First-principles data

With GFN1-xTB (tight binding), we obtain for InGa3O6 in R-3 (R-3 order with 12% unlike pairs) an energy relative to the R3 ordering of 22.63 meV atom⁻¹. Calculations on rhombohedral ordered Al1.5Ga0.5O3 in R-3, No. 148 with HSE06 (remark: doubtful: it includes the strain energy of another functional's geometry) yield an energy relative to the R3 ordering of 0.942 meV atom⁻¹. Calculations on ScGa2AlO6 in R-3 (R-3 order with 100% unlike pairs) with r²SCAN (remark: doubtful: it includes the strain energy of another functional's geometry) yield an energy relative to the R3 ordering of 13.55 meV atom⁻¹. Calculations on rhombohedral CdP2SnS6 in R-3, No. 148 (R-3 order with 100% unlike pairs) with SCAN (remark: doubtful: it includes the strain energy of another functional's geometry) yield an energy relative to the R3 ordering of 0.591 meV atom⁻¹.